First-principles data

At the PBEsol+D3(BJ) level, BaCaGeBi (Pmmm, no. 47) (remark: doubtful: it includes the strain energy of another functional's geometry) shows a formation energy per atom of -0.60 eV/atom.
At the r2SCAN level, BaMgAg₂Al₂ (P3̄m1, no. 164) shows a formation energy per atom of -0.24 eV/atom.
According to r²SCAN+D3(BJ), Na₂AgAsTe₄ (I4̄, no. 82) has a formation energy per atom of -0.37 eV/atom.
At the vdW-DF2 level, MgCaRh2Ge2 (P4mm) (remark: doubtful: it includes the strain energy of another functional's geometry) shows a formation energy per atom of -0.50 eV/atom.
At the r2SCAN level, LiLa₂CuO₂S₂ (P4̄m2, no. 115) shows a formation energy per atom of -2.52 eV/atom.
At the MACE-MPA-0 (machine-learned potential) level, YCuGa₅ (P4/mmm, no. 123) shows a formation energy per atom of -0.35 eV/atom.
According to rev-vdW-DF2, LiTlO (R-3m) has a formation energy per atom of -1.33 eV/atom.
At the PBEsol level, MgCu₂SnTe₄ (P4̄2m, no. 111) shows a formation energy per atom of -0.26 eV/atom.
At the optB88-vdW level, In2VAsO8 (Amm2) (remark: doubtful: it includes the strain energy of another functional's geometry) shows a formation energy per atom of -1.80 eV/atom.
According to OFR2, NiLi₇ (Fm3̄m, no. 225) has a formation energy per atom of 0.11 eV/atom.
At the HSE06 level, CaCd2ZnSe4 (R3m) shows a formation energy per atom of -1.04 eV/atom.
According to PET-OMat-S (machine-learned potential), ordered CdPbS₀.₅SeTe₀.₅ (Amm2, no. 38) has a formation energy per atom of -0.42 eV/atom.
According to optB86b-vdW, ZrPS (P4/nmm, no. 129) has a formation energy per atom of -1.41 eV/atom.
According to MACE-MPA-0 (machine-learned potential), ordered K₀.₇₅Rb₀.₂₅Cl (Cmmm, no. 65) has a formation energy per atom of -2.05 eV/atom.
At the r2SCAN level, Be2SnZn2Se5 (Imm2) shows a formation energy per atom of -0.69 eV/atom.
According to PET-OMat-S (machine-learned potential), Pd₅Pb (R32, no. 155) has a formation energy per atom of -0.17 eV/atom.